Simulation summary

compound  symmetry  system  observed  method  remark  result
La5 Sn3  P63/mcm, hexagonal  (10-10) biaxial strain, ε = +1%  -  DFT-PBEsol  -  electronic DOS in a window of about ±0.4 eV centered on the Fermi energy 1.132 states/eV per atom; E(ε) − E(0) 1.392 meV/atom; ⟨σ_∥⟩ (tension positive) 0.777 GPa
Mn2 Si2 Y1  I4/mmm, tetragonal  -  -  DFT-PBEsol  -  net spin moment 0.7 μB/atom
ordered In2S1.5Se1.5  R32, rhombohedral  (10-10) biaxial strain, ε = -1.2%  -  DFT-r2SCAN  -  volume per atom 24 Å^3/atom
Au1 Ni1 Pd1 Zn1  F-43m, cubic  -  -  PET-OMat-S (machine-learned potential)  -  c11 137.8 GPa; c12 153.8 GPa; c44 83.73 GPa
Hf1 O6 Sr2 Ti1  P4/mmm, tetragonal  -  -  CHGNet 0.3.0 (machine-learned potential)  -  volume per atom 13 Å^3/atom
Ge1 Si2  Cm, monoclinic  uniaxial strain ∥ [010]: +1.6%  -  GFN1-xTB (tight binding)  doubtful  CBM effective mass 0.36 m_e
N4 Nb1 Zr3  Cmmm, orthorhombic  -  -  optB88-vdW  doubtful: it includes the strain energy of another functional's geometry  ΔE_f -1.8 eV/atom
Co3 Ni1 Si4  R3, rhombohedral  uniaxial strain ∥ [0001]: -1.2%  -  DFT-PBE  -  electronic DOS in a window of about ±0.2 eV centered on the Fermi energy 0.379 states/eV per atom
Cu1 Si2 Zn1  Pmn21, orthorhombic  -  -  DFT-PBE  -  electronic DOS in a window of about ±0.2 eV centered on the Fermi energy 0.368 states/eV per atom
Ge1 Na2 O4 Zn1  Pmm2, orthorhombic  -  -  DFT-PBEsol  -  density 4.892 g/cm³; ⟨d_NN⟩ 2.031 Å; unit-cell edge length a 2.913 Å; length of lattice vector b 4.293 Å; c 6.732 Å; average nearest-neighbor distance at the 6-coordinate Zn site 2.126 Å
TiF2Br2  Cmmm  +0.8% biaxial strain in the (010) plane  -  MACE-MPA-0+D3(BJ) (machine-learned potential)  -  E(ε) − E(0) 1.378 meV/atom; ⟨σ_∥⟩ (tension positive) 1.077 GPa
zinc-blende CdSe  -  -  CdSe (F-43m): Young's modulus 53 GPa (film, on GaSb (211)B substrate, nanoindentation); CdSe (P63mc): shear modulus 15 GPa (polycrystal, 298 K)  DFT-PBE  -  arithmetic mean of the Voigt and Reuss shear moduli 14.84 GPa; Hill-averaged Young's modulus 40.14 GPa; c11 56.94 GPa; c12 39.74 GPa; c44 21.37 GPa
Li1 Pd1  P-6m2, hexagonal  -  -  revPBE  -  ΔE_f -0.4 eV/atom
O6 Si1 Sn1 Zn2  R3, rhombohedral  +2.4% biaxial (0001) strain at constant perpendicular cell length  -  rigid-ion Morse (force field)  -  E(ε) − E(0) 15.56 meV/atom; ⟨σ_∥⟩ (tension positive) 9.519 GPa
ordered InAs0.25Sb0.75  Cm, monoclinic  -  -  DFT-PBEsol  -  ΔE_f -0.1 eV/atom
Ag2 Mg1 S4 Si1  I-4, tetragonal  -  -  DFT-PBEsol  -  ΔE_f -0.7 eV/atom